Calculated properties

* CdIn3Ir4Rh4Al4 (P-43m): optB88-vdW calculated bandgap energy 0.00 eV
* TaWC2 (Imm2), cell parameters taken from TaWN2: HSE calculated bandgap energy 0.00 eV
* K2AuCuTe2 (C2/m): PBEsol+D3(BJ) calculated bandgap energy 1.00 eV
* LaPdIn (P-6m2): GGA-PBEsol calculated bandgap energy 0.00 eV
* Tl2H4AsPO8 (C2), on the lattice of Cs2H4AsPO8: optB88-vdW calculated bandgap energy 4.20 eV
* ordered HgSe0.5Te0.5 (R3m): LDA calculated bandgap energy 0.00 eV
* C20H20S2 (P-1): r²SCAN calculated bandgap energy 2.84 eV
* Hf12Te3S (P1), +2.4% biaxial strain in the (001) plane: HSE calculated bandgap energy 0.00 eV
* C22H4F8O2 (P-1): PBEsol+D3 calculated bandgap energy 1.75 eV
* AlB3N2As2 (P-6m2): vdW-DF3-opt1 calculated bandgap energy 0.00 eV
* Au2AlGaSe4 (I222): r2SCAN0 calculated bandgap energy 2.52 eV
* ScGe2SbTe5 (P3m1): HSE calculated bandgap energy 0.66 eV
* Mg3Pt3Ga2 (Immm): r²SCAN calculated bandgap energy 0.00 eV
* body-centered cubic SF6, at p = 6 GPa: GW (G0W0@HSE06) calculated bandgap energy 13.41 eV
* Pb2ZrO4 (I4/mmm), cell parameters taken from Ba2ZrO4: DSH calculated bandgap energy 3.04 eV
* HfSn3S6Se2 (P3m1), -3% biaxial strain parallel to (10-10): r2SCAN+rVV10 calculated bandgap energy 0.42 eV
* MnMo (P4/nmm), cell parameters taken from MnCr: PBEsol+SOC calculated bandgap energy 0.00 eV
* C22H18B2 (P2_1/c), at p = 4 GPa: r2SCAN0 calculated bandgap energy 3.28 eV
* Ta2VO6 (P42/mnm): r2SCANh (remark: not the ground state) calculated bandgap energy 1.08 eV
* Mg2AlSi2 (Immm), -0.8% uniaxial strain along [010]: r2SCAN+D3(BJ) calculated bandgap energy 0.00 eV
* D022-type Ni3Al: MS1 calculated bandgap energy 0.00 eV; vs experiment: Ni3Al (Cu3Au type, Pm-3m): band gap = 0 eV (a metal, no gap)
* Cs2RbHg12As9 (Cmmm): HSE calculated bandgap energy 0.00 eV
* K2SrCd2Te4 (C2/m), -1.6% biaxial strain parallel to (010): LDA calculated bandgap energy 1.05 eV
* ordered NiZr0.5Ti0.5 (C2/m), at p = 7.5 GPa: r²SCAN calculated bandgap energy 0.00 eV